Calculated properties

HSE06 with spin-orbit coupling run on Sr6Si2O (P2_1/c) finished: band gap by HSE06 with spin-orbit coupling = 0.58 eV, inversion energy by HSE06 (negative if inverted) = 0.66 eV
r2SCAN run on (30-1) HgZn31O16Se16 surface (C2) finished: surface energy = 0.61 J/m²
r2SCAN run on V8CN8 (P-6m2), no spin finished: formation energy = -0.83 eV per atom
r2SCAN run on MgIn2GeN4 (Pmn21) finished: calculated band gap = 1.46 eV